{"formula": "InGaZnO4 (amorphous, low density, 5.24 g/cm³)", "case": "O atom (bonded to 1 In, 1 Ga and 1 Zn; 3.73 Å from the defect) at an O vacancy (charge +2; the missing O was bonded to 2 Ga and 1 Zn; nearest metals Ga at 2.2 Å, Zn at 2.3 Å, Ga at 2.6 Å, Zn at 3.0 Å and Ga at 3.3 Å)", "xc": "HSE06 on r2SCAN geometries", "remark": "such values missed their lab check; a learned potential made the glass; the structure isn't a minimum in HSE06; includes a lasting rearrangement of the glass", "quadrupole coupling C_Q of ¹⁷O [MHz]": 5.66}